Computed values

formula & system & theory & remark & initial mean ICOHP of intact Si–N backbonds, surface Si later bonded to 1 added H [eV] & average Si-N back-bond ICOHP after surface modification (unbroken bonds, surface Si with 1 added H) [eV] \\
\hline
(10-10)-oriented β-phase Si3N4, starting from a bare surface, with 1.5 adsorbed H per square nanometer & 1.32 nm² cell & r2SCAN+rVV10 & from a provisional projection & -9.75 & -7.84 \\